When Zr3Te [I-4] is calculated with r²SCAN, the formation energy from the elements is -0.58 eV per atom.
We ran r²SCAN on Cd2B5O9At·H2O [P1] and found that its volume is 11.0 Å3/atom.
We ran PBEsol, from the optical spectrum on perovskite MoCaO3 (wavelength: 633, thickness: 10) and found that its Drude plasma frequency is 3.99 eV.
When AgNO3·H2O [C2] is calculated with r2SCAN+D4, the formation energy from the elements is -0.58 eV per atom.
When MoHfB4 [P6/mmm] is calculated with r²SCAN, the net spin moment is 0.00 μB per atom.
When GaNi [P6/mmm] is calculated with a learned potential, the energy change ΔE for the most favourable interchange of two atoms with a machine-learned force field is 1.91 eV and the ML-potential energy of the most stable other small-cell ordering relative to this one is 225 meV per atom.
We ran the Bethe-Salpeter equation (on r2SCAN's bands) on RhAuRb2F6 [Fm-3m] and found that its BSE binding energy of the lowest singlet exciton is 1.187 eV and its singlet–triplet exchange splitting of the lowest exciton is 495.2 meV.
When CdCN2 (cadmium cyanamide) [R3m] is calculated with r²SCAN, the calculated VBM–CBM gap is 1.97 eV.